Computed values

vdW-DF2 predicts that CrMo<sub>4</sub>Ni (No. 156) has a net magnetic moment μ of 0.12 μ_B/atom.
HSE06 predicts that CoPd<sub>3</sub> (No. 166) has a density of states within about 0.2 eV of the Fermi energy of 0.387 states/eV per atom, a near-E<sub>F</sub> spin polarization of -40.02 % and a maximum local spin moment of 2.353 μ_B. Experiment gives CoPd3 (phase not stated) an ordered moment of 2 μB (for Co, neutron diffraction).